DFT results

Crystal & Space group & Method & Result \\
\hline
KRb2Ag3Sb2 & R-3m & r²SCAN & hole mass (harmonic mean over directions) 0.749 m_e; highest zone-centre vibration of the computed cell 196.4 cm⁻¹; energy of mixing from K3Ag3Sb2 and Rb3Ag3Sb2 in the R-3m structure 18.93 meV/atom \\
FeSbS & Pmn2_1 & HSE06 & theoretical band gap 0.00 eV \\